Simulation summary

Within HISS+SOC, the rhombohedral ZnTaTiC (11$\bar{2}$0) surface (No. 160) (6.1 Å slab) is found to have a calculated E$_{gap}$ of 0.00 eV.

Within PET-OMat-S (machine-learned potential), a Bi-on-Al substitution (6-fold site) in delta-Al3Ni2 (site fraction 1/18) is found to have a substitutional energy of 2.63 eV.

A neutral tellurium-on-bismuth antisite defect (Te$_{\mathrm{Bi}}$) (6-fold site) in triclinic Bi$_2$Te$_2$S (No. 2) (30-site supercell, all Δμ = 0 relative to the elemental phases) was studied in MACE-MPA-0 (machine-learned potential), where its defect formation energy equals 0.86 eV.

Within GGA-PBEsol, orthorhombic ZrHfBa$_3$O$_7$ (No. 63) is found to have a formation energy per atom of -3.35 eV atom⁻¹.

Within GGA-PBEsol, MgCN2 (R-3m) is found to have a hole effective mass (harmonic mean over directions) of 1.176 m₀.

The (101) surface of LuPb2 (I4/mmm) (14.5 Å film) was studied in HSE, where its mean density of states in a window of roughly ±0.2 eV centred on E$_F$ equals 0.539 states/eV per atom.

A neutral gallium vacancy defect (Va$_{\mathrm{Ga}}$) in cubic GaIrV$_6$ (No. 200) (32-atom simulation cell) was studied in HSE, where its mean density of states in a window of roughly ±0.4 eV centred on E$_F$ equals 0.681 states/eV per atom.

Within r²SCAN, K2CdSiTe4 (I-42m) is found to have an effective mass of electrons of 0.37 m₀.

Within rVV10, a substitutional selenium impurity at the sulfur site (Se$_{\mathrm{S}}$) (site 2 of 3) in monoclinic As$_2$S$_5$ (No. 15) (substituted fraction x = 1/20) is found to have a substitutional energy of 0.19 eV.

A thin film exposing the (110) face of CuAgLa (ca. 8 Å thick, in the ordered crystal's own setting, outermost La sites occupied by Y) was studied in HSE, where its vacuum work function equals 2.68 eV.

Within r²SCAN, the tetragonal FeRu$_3$Sc$_4$ (1 0 0) surface (No. 139) (6.7 Å slab) (remark: doubtful) is found to have a net magnetic moment μ of 0.51 μ_B/atom.

tetragonal AuPdCo$_2$La$_4$C$_2$ (No. 139) was studied in TPSS (remark: doubtful: it includes the strain energy of another functional's geometry), where its energy relative to the composition-weighted average of La$_2$CoPdC and La$_2$CoAuC in their P4/mmm forms equals -0.574 meV per atom.

the monoclinic CuLaBaS$_3$ (0 1 0) surface (No. 11) (8.1 Å slab) was studied in MACE-MPA-0 (machine-learned potential), where its specific surface energy equals 0.64 J m⁻².

trigonal AlHgSCl (No. 156) was studied in HSE, where its lattice constant a equals 3.633 Å, its unit cell dimension c equals 10.46 Å, its density equals 4.100 g cm⁻³, its mean distance to the closest neighbouring atom equals 2.521 Å and its shortest interatomic distance equals 2.072 Å.

Within r²SCAN, a substitutional mercury impurity at the aluminum site (Hg$_{\mathrm{Al}}$) (11-fold site) in trigonal Al$_{13}$Ba$_7$ (No. 164) (substituted fraction x = 1/26) is found to have a lattice constant a of 6.058 Å, a unit cell dimension c of 17.27 Å, an average distance from the dopant site to its 11 nearest neighbors of 3.262 Å and a relative variation of the volume per atom of 0.372 %.

the orthorhombic Sc$_2$S$_2$Se (1 0 0) surface (No. 71) (7.4 Å slab) was studied in HSE, where its calculated smallest valence-to-conduction band gap at the same k-point equals 2.265 eV.

Within DFT-LDA, trigonal GaSiO$_3$ (No. 162) (remark: doubtful: it includes the strain energy of another functional's geometry) is found to have a formation energy per atom of -2.37 eV atom⁻¹.

A substitutional tantalum impurity at the zirconium site (Ta$_{\mathrm{Zr}}$) in tetragonal Ag$_2$Zr (No. 139) (substituted fraction x = 1/9) was studied in BEEF-vdW, where its mean density of states in a window of roughly ±0.4 eV centred on E$_F$ equals 0.577 states/eV per atom.

Within rVV10, a neutral platinum-on-selenium antisite defect (Pt$_{\mathrm{Se}}$) (site 1 of 4) in monoclinic Pt$_3$VSe$_8$ (No. 10) (24-atom simulation cell) is found to have an average displacement of first-nearest-neighbor atoms away from the defect site of -0.045 Å and a largest host-atom relaxation distance of 0.170 Å.

Within HSEsol, a substitutional lead impurity at the potassium site (Pb$_{\mathrm{K}}$) in orthorhombic ZnKRbGe (No. 38) (substituted fraction x = 1/8) (remark: doubtful) is found to have a calculated ε(lowest unoccupied) − ε(highest occupied) of 0.192 eV and a total spin moment m$_s$ of the cell of 1 Bohr magnetons.

Within TASK, a substitutional silicon impurity at the oxygen site (Si$_{\mathrm{O}}$) (site 3 of 3) in trigonal Ta$_4$Ba$_5$O$_{15}$ (No. 164) (substituted fraction x = 1/15) (remark: doubtful: the moment doesn't fit the electron count, so bands are partly filled on this k-mesh) is found to have a total spin moment m$_s$ of the cell of 1.509 Bohr magnetons and a maximum atom-resolved spin moment of 0.436 Bohr magnetons.

Within HSEsol, the cubic Sn$_2$Cu (1 1 1) surface (No. 225) (11.1 Å slab) is found to have a calculated E$_{gap}$ of 0.00 eV.

A neutral aluminum vacancy defect (Vac$_{\mathrm{Al}}$) in orthorhombic Al$_2$BaO$_4$ (No. 40) (42-atom simulation cell) was studied in vdW-DF, where its total spin moment m$_s$ of the cell equals 3 Bohr magnetons and its maximum atom-resolved spin moment equals 0.720 Bohr magnetons.

Within GGA-PBEsol, a substitutional platinum impurity at the silver site (Pt$_{\mathrm{Ag}}$) in tetragonal AgBa$_5$ (No. 123) (substituted fraction x = 1/4) is found to have a mean density of states in a window of roughly ±0.4 eV centred on E$_F$ of 1.345 states/eV per atom.